Simulation summary

[HSE] RuCoNiAl in I-4m2, neutral Co vacancy, 32-atom cell, from the pure elements (remark: doubtful: it includes the strain energy of another functional's geometry): formation energy = 2.01 eV
[r²SCAN] Y₂ZnAl in P4/mmm, tetragonal, neutral Y_Al defect, relative to the pure elements, supercell of 32 atoms: formation energy = 2.01 eV
[r²SCAN] AgSb₃ in R3̄m, rhombohedral, neutral Nᵢ defect, 52-atom simulation cell, Sb-rich chemical potentials: formation energy = 1.92 eV
[PET-OMAD-S (machine-learned potential)] Ba₂Pd₄Zn₃Ga in P4̄m2, tetragonal, neutral Gaᵢ defect, relative to the pure elements, supercell of 30 atoms: formation energy = 0.87 eV
[DFT-LDA] Ti5C3P2 in R-3m, neutral H interstitial, 40-atom cell, from the pure elements (remark: doubtful: it includes the strain energy of another functional's geometry): formation energy = 0.23 eV
[rev-vdW-DF2] InGa₅P₃Sb₃ in P1, triclinic, neutral V_Sb defect (site 3 of 3), relative to the pure elements, supercell of 24 atoms (remark: doubtful: it includes the strain energy of another functional's geometry): formation energy = 2.04 eV
[MACE-MPA-0 (machine-learned potential)] Nb₄Pt₅Sn₅ in I4̄, tetragonal, neutral V_Sn defect (4-fold site), relative to the pure elements, supercell of 28 atoms: formation energy = 3.09 eV
[optB88-vdW] ordered Ba₀.₇₅Sr₀.₂₅ in Cmcm, orthorhombic, neutral V_Ba defect (next to 4 Ba and 4 Sr), 32-atom simulation cell, Sr-rich chemical potentials (remark: doubtful: it includes the strain energy of another functional's geometry): formation energy = 0.96 eV
[r²SCAN] Rb2CrF5 in P4/mmm, neutral F vacancy (5-fold site), 32-atom cell, from the pure elements: formation energy = 5.33 eV
[SevenNet-l3i5 (machine-learned potential)] In₄Ga₃As₆Sb in R3m, rhombohedral, neutral Sb_In defect (site 4 of 4), relative to the pure elements, supercell of 42 atoms: formation energy = 1.18 eV
[r²SCAN] K₂Ag₂TiSe₄ in C222, orthorhombic, neutral V_Ti defect, relative to the pure elements, supercell of 36 atoms: formation energy = 7.09 eV
[r²SCAN] Ba₉In₄N in P1̄, triclinic, neutral Ba_In defect, relative to the pure elements, supercell of 28 atoms: formation energy = 1.28 eV
[HSE] YSc₄AlN₆ in P3m1, trigonal, neutral Y_Al defect, relative to the pure elements, supercell of 48 atoms (remark: doubtful: it includes the strain energy of another functional's geometry): formation energy = -0.45 eV
[DFT-LDA] AlAsSe₃ in C2/m, monoclinic, neutral V_Se defect (next to 2 Al and 1 As), relative to the pure elements, supercell of 30 atoms (remark: doubtful: it includes the strain energy of another functional's geometry): formation energy = 1.85 eV
[r²SCAN] YZrSe₃ in P1̄, triclinic, neutral V_Zr defect, relative to the pure elements, supercell of 30 atoms: formation energy = 1.46 eV
[HSE] LiCNS in Pnma, orthorhombic, neutral C_S defect, relative to the pure elements, supercell of 32 atoms (remark: doubtful: it includes the strain energy of another functional's geometry): formation energy = 4.50 eV
[HSE] FeBiO₄ in Cmmm, orthorhombic, neutral Oᵢ defect, relative to the pure elements, supercell of 24 atoms (remark: doubtful: it includes the strain energy of another functional's geometry): formation energy = 4.26 eV
[GGA-PBEsol] Y2LuScO6 in P-6m2, neutral Y interstitial, 30-atom cell, from the pure elements: formation energy = 3.15 eV
[SevenNet-l3i5+D3(BJ) (machine-learned potential)] ordered Hf₀.₅Zr₀.₅S₀.₇₅Se₁.₂₅ in P1, triclinic, neutral V_S defect (site 3 of 3), relative to the pure elements, supercell of 24 atoms: formation energy = 3.69 eV
[TM] Li2TaO3 in C2/m, neutral O vacancy (site 1 of 2), 36-atom cell, from the pure elements (remark: doubtful: it includes the strain energy of another functional's geometry): formation energy = 6.14 eV
[optB88-vdW] HfTaSe in P4/nmm, tetragonal, neutral Seᵢ defect, relative to the pure elements, supercell of 24 atoms (remark: doubtful: it includes the strain energy of another functional's geometry): formation energy = 2.95 eV
[r²SCAN+rVV10] TiCrCo₂ in P4/mmm, tetragonal, neutral V_Ti defect, relative to the pure elements, supercell of 32 atoms (remark: doubtful): formation energy = 4.67 eV
[MACE-MPA-0 (machine-learned potential)] ordered W₀.₂₅Mo₀.₇₅STe in Pmm2, orthorhombic, neutral V_Te defect (next to 2 Mo and 1 W), relative to the pure elements, supercell of 24 atoms (remark: doubtful: it includes the strain energy of another functional's geometry): formation energy = 1.98 eV
[HSE] AgSnBi in F4̄3m, cubic, neutral Sn_Ag defect, relative to the pure elements, supercell of 24 atoms (remark: doubtful: it includes the strain energy of another functional's geometry): formation energy = 0.39 eV